DFT (PBEsol) run on monoclinic Cd3 S2 Se2 Te2 Zn3 (Cm, #8) finished: mean atomic volume = 25.8 Å³ per atom
HSE06 hybrid DFT run on tetragonal N4 Nb1 Ta2 Zr1 (P4mm, #99) finished: calculated E_gap = 0.00 eV